DFT results

Task: estimate the r²SCAN result for an O atom (bonded to 2 Ga and 2 Zn; 3.39 Å from the defect) at interstitial H (charge -1; as a hydroxyl; nearest metals Ga at 2.4 Å, Zn at 2.5 Å, Zn at 2.6 Å, In at 2.7 Å and In at 2.8 Å) in amorphous InGaZnO4 generated with a cooling rate of 3 K/ps (remark: not checked against measurements; a learned potential made the glass; metals trap two of the electrons, and in HSE06 such forms are almost never as stable as charge +1; includes a lasting rearrangement of the glass; without the cell's charged background, about 0.2 eV higher per unit of positive charge; with the core hole its sign may differ).
Answer: initial-state O 1s binding-energy shift (relative to its element's mean in the defect-free film) 1.12 eV and initial-state O 1s binding-energy shift (relative to the same atom without the defect) 0.19 eV